DFT results

| compound | space group | functional | density of states N(E) averaged over approximately EF ± 0.2 eV [states/eV per atom] | ⟨vF⟩ [10⁵ m/s] |
|---|---|---|---|---|
| InSc2Ni | P4/mmm | revTPSS | 0.594 | 4.461 |